P-4m2 Si3Ge(112) [diamond structure (110)] on I-42d CuGaSe2(110); r2SCAN+rVV10 with HSE06 band edges (remark: not checked against measurements); valence band offset of Si3Ge with respect to CuGaSe2 0.49 eV; conduction band offset of Si3Ge with respect to CuGaSe2 -0.05 eV
cubic TaN (100)/cubic RhSi (100); r2SCAN+rVV10; interface separation energy 2.37 J/m^2; closest atomic contact across the interface 2.52 Å; junction contact potential -1.45 eV
Ru on AlP(110); r2SCAN; interface energy 1.17 J/m^2
SrSnO3–PbHfO3 heterointerface on LaInO3(001); a dielectric-dependent hybrid + SOC (remark: this method failed a lab check: barrier for electrons); conduction band offset of PbHfO3 with respect to SrSnO3 0.769 eV
chalcopyrite MgGeAs2 (001)/zinc-blende ZnTe (100); r2SCAN+rVV10 (remark: not checked against measurements); valence band offset of MgGeAs2 with respect to ZnTe -0.47 eV; conduction band offset of MgGeAs2 with respect to ZnTe -0.83 eV
Tl (0001)/B-ended ZrB2 (0001) stack; r2SCAN+rVV10; work of interfacial separation per unit area 2.03 J/m^2; interfacial work of adhesion (bounded above by 2γ of the metal) 0.94 J/m^2; contact angle 0 °; separation between the metal and substrate slabs 2.36 Å
C2/c Ta6S(10-1) on P6/mmm AlB2(0001); r2SCAN+rVV10; interface separation energy 4.53 J/m^2; closest atomic contact across the interface 2.33 Å; junction contact potential -2.21 eV
In3Ru gate electrode on amorphous HfO2; r2SCAN with HSE06 band edges (remark: a learned potential made the glass; doubtful); p-type barrier height 3.939 eV
Pnma GeSe(001) on Pa-3 SrN2O6(110); r2SCAN+rVV10; interface separation energy 0.25 J/m^2; closest atomic contact across the interface 3.05 Å; interfacial dipole -0.57 eV
TiN (001)/Li3PO4 (110) stack; r2SCAN+rVV10 with HSE06 band edges; n-type barrier height 2.96 eV
Mg (0001)/CaF2 (110) stack; r2SCAN+rVV10 (remark: this method failed a lab check: a work of adhesion's change between two substrates); work of interfacial separation per unit area 0.47 J/m^2; interfacial work of adhesion (bounded above by 2γ of the metal) 0.47 J/m^2; contact angle 107 °
A15 Nb3Au (110)/CsCl-type NdZn (110); r2SCAN+rVV10; interface separation energy 3.29 J/m^2; closest atomic contact across the interface 2.74 Å; junction contact potential 0.74 eV